Computed values

* Cs2US4 in I4/mmm: GGA-PBEsol (remark: doubtful) static k value 18.9
* A15 Mo3Ge in Pm-3n, at 1.5 GPa: DFT-LDA volume per atom 14.5 Å3/atom